[r2SCAN molecular dynamics] amorphous HfO2 with 6.7 OH per nm², then modified (OH replaced by F: 3.3 per nm²), recoil ejection of F from the surface, kick along the outward normal to the F atom, which has 2 F-Hf bonds to the surface and lies 1.93 Å below the highest atom, 1.19 nm² cell at 0 K (remark: not checked against measurements; the fragment may still share charge with the slab where its flight was stopped; a learned potential made the glass; from the kinematics of one elastic head-on hit from behind, so not a sputtering threshold): minimum incident He ion energy to reach the recoil threshold = 16.7 eV, minimum incident Ne ion energy to reach the recoil threshold = 9.64 eV, minimum incident Ar ion energy to reach the recoil threshold = 11.0 eV, minimum incident Kr ion energy to reach the recoil threshold = 16.0 eV, minimum incident Xe ion energy to reach the recoil threshold = 21.8 eV, electron energy at which the maximum energy transfer T_max equals the threshold recoil energy = 77.5 keV